compound; space group; theory; result
BaNbO2(AsO4); P21/c; DFT (r2SCAN); "nearest neighbours (As–O) 1.65 Å; nearest neighbours (Nb–O) 1.78 Å; nearest neighbours (Ba–O) 2.63 Å"
C20H16N2O2; P-1; r2SCAN+rVV10; "nearest neighbours (C–H) 1.07 Å; nearest neighbours (C–C) 1.20 Å; nearest neighbours (C–N) 1.29 Å; nearest neighbours (C–O) 1.36 Å"
Rb2SnSbH; P2_1/m; r2SCAN+rVV10; "nearest neighbours (Sn–H) 1.84 Å; nearest neighbours (Rb–H) 2.79 Å; nearest neighbours (Sn–Sb) 2.91 Å"
Ba2Rh4SnSb3; P-4m2; DFT (r2SCAN); "nearest neighbours (Rh–Sb) 2.68 Å; nearest neighbours (Rh–Sn) 2.68 Å; nearest neighbours (Ba–Sb) 3.54 Å"
Cs4IrO4; C2/m; DFT (r2SCAN); "nearest neighbours (Ir–O) 1.92 Å; nearest neighbours (Cs–O) 2.93 Å"
Ta4Nb3Mo2; P-1; DFT (r2SCAN); "nearest neighbours (Ta–Mo) 2.74 Å; nearest neighbours (Nb–Mo) 2.77 Å; nearest neighbours (Ta–Nb) 2.77 Å"
PbYInCl6; P-31c; r2SCAN+rVV10; "nearest neighbours (Y–Cl) 2.64 Å; nearest neighbours (Pb–Cl) 2.89 Å; nearest neighbours (In–Cl) 3.14 Å"
Y2Ti4Al3N3; C2/c; DFT (r2SCAN); "nearest neighbours (Ti–N) 2.07 Å; nearest neighbours (Y–N) 2.42 Å; nearest neighbours (Al–Al) 2.73 Å"
Pd4PtCu7; P-3m1; DFT (r2SCAN); "nearest neighbours (Cu–Cu) 2.49 Å; nearest neighbours (Pd–Cu) 2.63 Å; nearest neighbours (Pt–Cu) 2.65 Å"
LaPTe; P2_1/m; r2SCAN+rVV10; "nearest neighbours (P–P) 2.41 Å; nearest neighbours (La–P) 2.97 Å; nearest neighbours (La–Te) 3.20 Å"
EuIrIn4; Cmcm; DFT (r2SCAN); "nearest neighbours (Ir–In) 2.66 Å; nearest neighbours (In–In) 2.99 Å; nearest neighbours (Eu–In) 3.31 Å"
Fe4Co3; C2/m; DFT (r2SCAN); nearest neighbours (Fe–Co) 2.44 Å
SrCdMn2Cl8; P2/m; r2SCAN+U+rVV10; "nearest neighbours (Mn–Cl) 2.53 Å; nearest neighbours (Cd–Cl) 2.61 Å; nearest neighbours (Sr–Cl) 2.83 Å"
HfZr2Zn3; P4/mmm; DFT (r2SCAN); "nearest neighbours (Hf–Zn) 2.84 Å; nearest neighbours (Zr–Zn) 2.87 Å"
PtAgAu2; P4/mmm; DFT (r2SCAN); "nearest neighbours (Ag–Au) 2.85 Å; nearest neighbours (Pt–Au) 2.85 Å"
Bi3SbO7; C222_1; DFT (r2SCAN); "nearest neighbours (Sb–O) 1.96 Å; nearest neighbours (Bi–O) 2.26 Å"
Ba2AuZn4Al3; P-4m2; DFT (r2SCAN); "nearest neighbours (Zn–Al) 2.64 Å; nearest neighbours (Au–Zn) 2.66 Å; nearest neighbours (Ba–Zn) 3.50 Å"
Ni2RhTe4; P-1; DFT (r2SCAN); "nearest neighbours (Ni–Te) 2.51 Å; nearest neighbours (Rh–Te) 2.66 Å"
CaCrMnC2; I-4m2; DFT (r2SCAN); "nearest neighbours (Cr–C) 1.98 Å; nearest neighbours (Mn–C) 1.98 Å; nearest neighbours (Ca–C) 3.03 Å"
Tl5Cd2Cl12; C2/m; r2SCAN+rVV10; "nearest neighbours (Tl–Cl) 2.57 Å; nearest neighbours (Cd–Cl) 2.60 Å"
ZrNb3C4; Cmmm; DFT (r2SCAN); "nearest neighbours (Nb–C) 2.23 Å; nearest neighbours (Zr–C) 2.30 Å"
CaAgAu4In2; R-3m; DFT (r2SCAN); "nearest neighbours (Ag–Au) 2.82 Å; nearest neighbours (Au–In) 2.83 Å; nearest neighbours (Ca–Au) 3.09 Å"
Ba2AtBr3; P-4m2; r2SCAN+rVV10; "nearest neighbours (Ba–Br) 3.34 Å; nearest neighbours (Ba–At) 3.49 Å"
RbNiPdF6; C2; r2SCAN+U; "nearest neighbours (Ni–F) 1.96 Å; nearest neighbours (Pd–F) 1.97 Å; nearest neighbours (Rb–F) 2.76 Å"